DFT results

1. orthorhombic aluminum nitride (AlN) (Pbam), wavelength: 193, thickness: 2000, diameter: 80, bias: 5, gap: HSE06, bands: semilocal, hole mobility: 30, shift: 0.49: a photodiode's simulation (drift-diffusion from r2SCAN and HSE06, with an input set by hand) (remark: with an input set by hand) quantum efficiency under 193 nm illumination 100 %